{"formula": "InGaAlP₃", "sg": "P3m1, no. 156", "case": "neutral phosphorus monovacancy (V_P) (next to 3 Al and 1 Ga), pure-element reservoirs, 24-atom supercell", "xc": "PBE", "remark": "doubtful: it includes the strain energy of another functional's geometry", "defect formation enthalpy ΔHf [eV]": 3.65}
{"formula": "RuIr", "sg": "P4/mmm", "case": "(110) surface, 3.8 Å film", "xc": "PBE", "DOS within ~0.2 eV of EF [states/eV per atom]": 1.770}
{"formula": "MgZnO₂", "sg": "R3m, no. 160", "case": "manganese on the zinc site (Mn_Zn), sublattice concentration 1/7", "xc": "r²SCAN", "total spin moment ms of the cell [Bohr magnetons]": 5, "maximum local spin moment [Bohr magnetons]": 4.414}
{"formula": "TiSiO4", "sg": "Cmmm", "xc": "PBE", "V/N [Å3/atom]": 9.3}
{"formula": "Mg₂Zn₃Te₅", "sg": "Cm, no. 8", "case": "indium on the zinc site (In_Zn) (site 3 of 3), sublattice concentration 1/9", "xc": "PBEsol", "remark": "doubtful", "ΔE_sub [eV]": 0.91}
{"formula": "Ta₂Si", "sg": "I4/mcm, no. 140", "xc": "PBE", "unit-cell edge length a [Å]": 6.193, "cell length c [Å]": 5.083, "expt.": "a = 6.157 Å (tetragonal)"}
{"formula": "TaNi3", "sg": "Pmmn", "case": "(100) surface, 4.3 Å film", "xc": "r²SCAN", "remark": "doubtful: it includes the strain energy of another functional's geometry", "surface energy γ [J/m^2]": 2.46}
{"formula": "Ba₂PbAs₂", "sg": "Cmc2₁, no. 36", "xc": "MACE-MPA-0 (machine-learned potential)", "V/N [Å3/atom]": 35.1}
{"formula": "SnHfO₃", "sg": "R3̄, no. 148", "xc": "LAK", "remark": "doubtful: it includes the strain energy of another functional's geometry", "ΔHf [eV atom⁻¹]": -2.87}
{"formula": "BaS₂", "sg": "Cmcm, no. 63", "case": "(001) surface plane, 15.0 Å thick film", "xc": "PBEsol", "electron affinity [eV]": 3.01}
{"formula": "CdHgZnS₃", "sg": "P3m1, no. 156", "xc": "MACE-MPA-0 (machine-learned potential)", "V/N [Å3/atom]": 24.5}
{"formula": "HfTiZr₂O₈", "sg": "C222, no. 21", "xc": "PBEsol", "remark": "doubtful: it includes the strain energy of another functional's geometry", "HfZrO₄–TiZrO₄ mixing energy (I4̄m2 endmembers as reference) [meV atom⁻¹]": 3.625}
{"formula": "Al₅Cu₂Ni₃", "sg": "C2/m, no. 12", "xc": "PBEsol", "DOS within ~0.4 eV of EF [states/eV per atom]": 0.333, "AlCu–AlNi mixing energy (C2/m endmembers as reference) [meV atom⁻¹]": -16.85}
{"formula": "CdAs", "case": "(010) slab, roughly 8 Å in thickness, outermost As sites occupied by Sb", "xc": "PBEsol", "VBM depth below vacuum [eV]": 4.42}
{"formula": "MgO", "sg": "Fm3̄m, no. 225", "case": "(110) surface plane, 8.9 Å thick film", "xc": "r2SCAN+rVV10", "remark": "doubtful: it includes the strain energy of another functional's geometry", "surface energy γ [J/m^2]": 2.68, "expt.": "MgO (Fm-3m): mean surface energy 1 J/m² (298 K, in vacuum or inert gas)"}
{"formula": "FeCoSi₄", "sg": "R3̄m, no. 166", "case": "(112̄0) surface plane, 7.5 Å thick film", "xc": "PBEsol", "remark": "doubtful", "DOS within ~0.2 eV of EF [states/eV per atom]": 0.639}